First-principles data

When a (001) slab of hafnium zirconium nitride HfZr2N3 (Immm) (14.4 Å thick) is calculated with GGA-PBEsol, the surface energy is 2.82 J/m².
When a (010) slab of Ni2GeSi (P2_1/m) (3.4 Å thick) is calculated with GGA-PBE, the surface energy is 1.30 J/m².
When a (10-10) slab of iron antimonide FeSb (P6_3/mmc) (10.3 Å thick) is calculated with CHGNet 0.3.0 (machine-learned potential), the surface energy is 0.55 J/m².
When a (010) slab of tungsten molybdenum silicide W3MoSi8 (Immm) (7.9 Å thick) is calculated with GGA-PBE, the surface energy is 2.40 J/m².